Calculations on BiMnO₃ (001) (No. 62) (t_film = 10.8 Å) with r2SCAN yield an electron affinity of 4.45 eV.
Calculations on W₅Ag₂ (110) (No. 12) (t_film = 4.4 Å) with HISS yield a calculated band gap of 0.00 eV.
Calculations on Mn substituting for Mo in MoIr3 (P63/mmc) (1 in 6) with r2SCAN yield a density of states within about 0.4 eV of the Fermi level of 0.544 states/eV per atom, a spin polarisation near the Fermi level of 14.01 %, a net spin moment of the cell of 4.404 μB and a largest spin moment on one atom of 3.935 μB.
Calculations on the (100) surface of Ti3MoGa2 (Cmmm) (4.3 Å film) with PBEsol yield a surface energy of 2.12 J/m².
With r2SCAN, we obtain for Fe₃Co₄Ge₂ (0001) (No. 164) (t_film = 7.4 Å) a density of states within about 0.2 eV of the Fermi level of 0.539 states/eV per atom, a spin polarisation near the Fermi level of -21.33 % and a largest spin moment on one atom of 3.153 μB.
Calculations on TiIrZn₂ (No. 216) with r2SCAN yield a lattice constant a of 6.111 Å.
Calculations on IrCo₄Ni₃ (112̄0) (No. 156) (t_film = 5.1 Å) with PBEsol yield a calculated band gap of 0.00 eV.
Calculations on Pt₅NiCu₆ (001) (No. 71) (t_film = 5.7 Å) with HSE06 yield a spin polarisation near the Fermi level of -1.67 % and a largest spin moment on one atom of 0.919 μB.
With HSE06, we obtain for titanium replacing zirconium (TiZr) in Mg₃ZrCu₄ (No. 166) (1 of 4 replaced) a density of states within about 0.4 eV of the Fermi level of 0.357 states/eV per atom.
Calculations on SrZn₂In (No. 160) with r2SCAN+SOC yield a density of states within about 0.2 eV of the Fermi level of 0.407 states/eV per atom and a mean Fermi velocity of 6.751 10⁵ m/s.
Calculations on a neutral argon interstitial defect (Arᵢ) in SrSn₂Te₃ (No. 26) (24 atoms per supercell, pure elements as reference) with PBEsol yield a defect formation energy of 2.18 eV.
Calculations on BaPd₂Al₅ (010) (No. 71) (t_film = 7.3 Å) with HSE06 yield a work function of 3.52 eV.